Crystal  Symmetry  Case  Theory  Remark  Electron effective mass [m_e]
MgB2Cl8  P-3m1  -  PBE+D3(BJ)  -  0.75
antifluorite K2Se  Fm-3m  biaxially strained by -1.5% in the (001) plane  PBEsol  -  0.32
trigonal Ga5Al3Se8  P3m1  biaxially strained by +1% in the (0001) plane  r2SCAN+D3(BJ)  -  0.55
ZrHf3O8  P2/m  -  PBEsol  -  0.88
tetragonal ZnSnO2  P4mm  -  PBE+D3  doubtful  0.32
monoclinic Ge2SiN4  Pm  -  PBEsol  -  0.33
tetragonal Li2SrNb2O7  I4/mmm  -  PBE  -  0.42
In2GaAlO6  Cm  -1.2% biaxial strain in the (100) plane  LDA  -  0.23